DFT results

According to GGA-PBEsol, an SnS-type monolayer of GeSe (at +2% strain along the armchair axis with the other axis held, relaxed from a polar start) (remark: not checked against measurements) has a lattice period along the armchair axis of 4.152 angstrom, an a_zigzag of 3.943 angstrom, an out-of-plane distance Δz between the two surface atomic planes of 2.61 angstrom, a metal off-centring along the armchair axis of 0.298 angstrom, a 2D in-plane polarization Pin of 322 pC/m and an effective charge from the dipole moment per metal atom divided by its polar displacement of 5.5 e.